Calculated properties

Within r2SCAN meta-GGA, the (201) face of LiCa2C3H (space group P4/mbm) (terminated by half a plane of H over C) is found to have an outer atoms move out from slab middle (H) of -0.20 Å.

The (100) surface of SrSnP (space group P4/nmm) (ending in SrSnP over SrSnP) was studied in r²SCAN+rVV10, where its outer atoms move out from slab middle (Sr) equals -0.16 Å, its outer atoms move out from slab middle (Sn) equals -0.14 Å and its outer atoms move out from slab middle (P) equals 0.00 Å.

The (10-10) face of hcp Au (space group P63/mmc) (terminated by Au over Au) was studied in r2SCAN meta-GGA, where its outer atoms move out from slab middle (Au) equals -0.15 Å.

The (010) face of Ca5P8 (space group C2/m) (terminated by Ca over Ca and 2 P) was studied in r2SCAN meta-GGA, where its outer atoms move out from slab middle (Ca) equals -0.20 Å.